DFT results

| Compound | Symmetry | Case | Functional | Remark | Result |
|---|---|---|---|---|---|
| TaSi2 | P6222, No. 180 | substitutional phosphorus impurity at the silicon site | PBEsol + defect scattering theory | not checked against measurements | residual resistivity in the dilute limit (averaged over directions) 4.30 μΩ cm per at.% |
| neutral Ar atom interacting with a neutral Os atom in vacuum | - | lowest-energy spin-unrestricted solution found | scalar-relativistic Hartree-Fock | unlike r2SCAN's | net number of unpaired spins (1.6 Å apart) 4; net number of unpaired spins (1.8 Å apart) 4 |
| zinc-blende SiC | - | substitutional boron impurity at the carbon site, 3C polytype, charge +1, spin 1, about C3v symmetry, nucleus: B with 4 Si at 1.93 to 2.02 Å, part of the defect and with the most spin | HSE | the ground state is unsure; in a test radical the isotropic part was over 25% off the all-electron value | isotropic ¹¹B hyperfine coupling a 5.20 MHz; axial ¹¹B hyperfine coupling b (A∥ = a + 2b) -11.3 MHz |
| organosilicate glass (SiCOH) with CH2 as a quarter of its bridges (modelled as Si32C16O48H32) | - | reaction Si-O + H2 → Si-H + H-O of one molecule with one Si-O bond, at one 1.63 Å bond picked as typical, with the attacked Si bonded to 4 O, and the leaving O to 2 Si at an angle of 128° to the bond | transition-state theory on r2SCAN+rVV10 | not checked against measurements; the glass is a bond-switching model; no tunnelling or back reaction | log10 of the prefactor in s⁻¹ (including the zero-point term, 900 °C) 8.7 |